First-principles data

Within HSE06, as a correction to r2SCAN, the (11-20) surface of catamarcaite Cu6GeWS8 is found to have an electron affinity (EA) from the HSE06 hybrid functional of 3.62 eV and an ionisation energy (IE) of the most stable crystal face calculated with HSE06 of 5.70 eV.